## single Mg atom adsorbed at the B step edge (triangular microfacet) of Hf(0001)
RPBE results
remark: the program warned about an electronic state
adsorption energy difference between the foot of the step and the terrace (step minus terrace, negative if the step is favored): -0.275 eV

## single Ir atom adsorbed at the B step edge (triangular microfacet) of Pd(111)
DFT (PBEsol) results
remark: the adatom is metastable, as it's lower once it enters or rearranges the surface
adsorption energy difference between the foot of the step and the terrace (step minus terrace, negative if the step is favored): -1.389 eV

## lone aluminum adatom at an A step on Al(111) whose edge has zinc in every second site
RPBE results
remark: the adatom is metastable, as it's lower once it enters or rearranges the surface; the added element's arrangement is assumed
adsorption energy difference between the foot of the step and the terrace (step minus terrace, negative if the step is favored): -0.618 eV

## Fe monomer at a close-packed step on W(110)
r2SCAN+rVV10 results
remark: the slab's magnetism may be an artefact
adsorption energy difference between the foot of the step and the terrace (step minus terrace, negative if the step is favored): -0.499 eV